First-principles data

TiGe3O8 (#12), nitrogen-on-oxygen substitution (site 2 of 3), x_N = 6.25%
functional: PBEsol
total magnetization of the cell: 1 Bohr magnetons

RbPb2PBr2 (P-6m2), Se substituting for Br, 25% Se
functional: PBEsol
remark: doubtful
total magnetization of the cell: 0.183 Bohr magnetons
maximum local spin moment: 0.057 Bohr magnetons

WMoS2Se2 (P3m1), neutral S-on-Mo antisite, 24-atom cell
functional: PBE
remark: doubtful: the moment doesn't fit the electron count, so bands are partly filled on this k-mesh
total magnetization of the cell: 0.552 Bohr magnetons
maximum local spin moment: 0.121 Bohr magnetons

AlB3N4 (#6), germanium-on-aluminum substitution, 1 in every 4 substituted
functional: rev-vdW-DF2
total magnetization of the cell: 0.999 Bohr magnetons
maximum local spin moment: 0.233 Bohr magnetons

Zr2TiSe6 (zirconium titanium selenide), neutral titanium vacancy in a sheet, 36-atom supercell
functional: LDA
remark: doubtful: the moment doesn't fit the electron count, so bands are partly filled on this k-mesh
total magnetization of the cell: 1.5 Bohr magnetons
maximum local spin moment: 0.091 Bohr magnetons

O3-NaRhO2, neutral hydrogen interstitial, 28-atom supercell
functional: PBE
total magnetization of the cell: 1 Bohr magnetons
maximum local spin moment: 0.560 Bohr magnetons

cubic CaTiO3 (Pm-3m), neutral Ti-on-Ca antisite, 40-atom cell
functional: optB86b-vdW+U
remark: doubtful
total magnetization of the cell: 2 Bohr magnetons

beta-tin nitride, carbon-on-nitrogen substitution (site 1 of 2), x_C = 6.25%
functional: PBE
total magnetization of the cell: 1 Bohr magnetons
maximum local spin moment: 0.381 Bohr magnetons